First-principles data

* orthorhombic Fe5Co6Ga [Cmmm]: hybrid DFT (HSE06) calculated band gap 0.00 eV
* orthorhombic CoVO4 [Cmmm]: DFT (r2SCAN) formation energy -1.96 eV/atom
* Bi2CuAgO4 [P-6m2]: EV93 mean electronic relative permittivity 6.099, long-wavelength refractive index (mean over directions) 2.470
* rhombohedral Mn2Fe3Ni3 [R-3m]: DFT (PBEsol) (remark: doubtful) net magnetic moment 0.50 μB/atom
* rhombohedral W2CoNiSi2 [R-3m], cell parameters taken from Ta2CoNiSi2: hybrid DFT (HSE06) density of states within about 0.2 eV of the Fermi level 0.554 states/eV per atom
* Sr2Al2Se5 [Ima2]: PET-OMAD-S (machine-learned potential) (remark: without LO-TO splitting) highest zone-center phonon frequency 362 cm-1
* Zr3V2C3N2 [I4/mmm]: DFT (PBEsol) lowest optical phonon at the zone centre (negative if imaginary) 121.1 cm⁻¹
* Ca2LaInCu2Se6 [Pm]: DFT (PBEsol) formation energy -1.18 eV/atom
* trigonal PbMnZnF6 [P312]: TPSSh net magnetic moment 0.56 μB/atom
* BiMoN3 [Ama2], +2% uniaxial strain along [100], other dimensions held: SCAN mean electron effective mass 0.38 m_e
* monoclinic LiBi3O8 [C2/m]: DFT (r2SCAN) (remark: doubtful: two programs disagree under PBEsol) formation energy -0.85 eV/atom
* monoclinic Mg2Cd2HgTe5 [Cm], -2% biaxial strain parallel to (001): DFT (LDA) mean electron effective mass 0.09 m_e